Calculated properties

Calculations on BaP2O4H4 [Ccce] (ε_[001] = -1%, uniaxial) with r2SCAN+D3(BJ) yield a maximum first-shell P–neighbour separation r_max of 1.512 Å.

With r²SCAN, we obtain for CaTiP2O8 [C2/m] (+2.4% biaxial strain parallel to (100)) a maximum first-shell P–neighbour separation r_max of 1.559 Å and a strain along the (100) plane normal of -1.391 %.